| crystal | symmetry | case | theory | result |
|---|---|---|---|---|
| Bi2O2S3Sr2 | C2/m | - | HISS | calculated band gap 2.35 eV |
| O3Sn2 | R-3 | two-dimensional structure, 2 ML | r2SCAN+rVV10 | electron affinity 2.60 eV |